Rb2Cu2STe in Amm2, As substituting for S, 1 in 6 by DFT (r2SCAN) → total magnetization of the cell 1 μB, largest single-site spin moment (m_max) 0.266 μB
Mg3Cd2HgS6 in No. 8, neutral vacancy on the cadmium sublattice (V_Cd) (site 2 of 2), 36-atom cell by DFT-PBEsol (remark: doubtful: the moment doesn't fit the electron count, so bands are partly filled on this k-mesh) → total magnetization of the cell 1.731 μB, largest single-site spin moment (m_max) 0.237 μB
MoGe5N8 in No. 6, middle pair by DFT-PBEsol → total magnetization of the cell 2.075 μB, largest single-site spin moment (m_max) 1.162 μB, E_int of the pair (< 0 for attraction) -0.485 eV
rock-salt calcium oxide in No. 225, arsenic-on-oxygen substitution (As_O), 1 in 16 by DFT (LDA) → total magnetization of the cell 0.999 μB, largest single-site spin moment (m_max) 0.314 μB
NaBaIrH6 in No. 216, titanium-on-iridium substitution (Ti_Ir), 1 in 4 by DFT-PBEsol → total magnetization of the cell 0.999 μB, largest single-site spin moment (m_max) 0.740 μB
SrPdF6 in No. 148, neutral interstitial hydrogen (H_i), 32-atom cell by N12 → total magnetization of the cell 1 μB, largest single-site spin moment (m_max) 0.644 μB
Ba3ScTi2O9 in No. 164, neutral vacancy on the oxygen sublattice (V_O) (next to 1 Sc and 1 Ti), 30-atom cell by DFT-PBEsol (remark: doubtful) → total magnetization of the cell 0.000 μB
WMo2Se2Te4 in No. 187, antimony-on-tungsten substitution (Sb_W), 1 in 4 by optPBE-vdW (remark: doubtful) → total magnetization of the cell 0.117 μB, largest single-site spin moment (m_max) 0.027 μB